| crystal | space group | method | result |
|---|---|---|---|
| Sm-Pt-Ga compound SmPtGa₃ | I4̄m2 | MACE-MPA-0 (machine-learned potential) | formation energy from the elements -0.74 eV per atom |
| Co-Pt-Al compound CoPt₂Al | R3m | PET-OMat-S (machine-learned potential) | Hill shear modulus 73.84 GPa; Hill-averaged Young's modulus 195.6 GPa; single-crystal elastic constant C11 300.5 GPa; single-crystal elastic constant C12 141.9 GPa; single-crystal elastic constant C13 110.5 GPa; single-crystal elastic constant C33 346.5 GPa |
| Li₂BaTa₂O₇ (lithium barium tantalum oxide) | I4/mmm | DFT (PBEsol) | cell volume per atom 12.0 Å^3/atom |
| Fe-Pt-Ni compound Fe₂Pt₃Ni₃ | P4mm | DFT (PBEsol) | cell length a 3.741 Å; c 7.195 Å; ρ_calc 14.40 g cm⁻³; mean nearest-neighbour (NN) spacing 2.521 Å; smallest first-neighbour distance of iron 2.455 Å; d_max from Fe to its first coordination shell 2.750 Å |